compound & symmetry & method & remark & result \\
\hline
Cu2ZnSiO4 & C2/m, #12 & PBEsol & - & K0 162 GPa \\
Ti4AuAsO2 & P-6m2 & MACE-MPA-0 (machine-learned potential) & doubtful: it relaxed to a cell whose proportions differ from the given one's by over 8% & isotropic shear modulus μ (Hill approximation) 43.15 GPa; VRH-averaged elastic modulus E 118.6 GPa; elastic stiffness c11 192.5 GPa; elastic stiffness c12 121.5 GPa; elastic stiffness c13 147.9 GPa; elastic stiffness c33 215.1 GPa \\
ZrCuAg2 & I4/mmm, #139 & BEEF-vdW & - & cell volume per atom 18.0 A^3/atom \\
Al6AsN5 & P31m, #157 & HSE06 & - & theoretical band gap 3.97 eV \\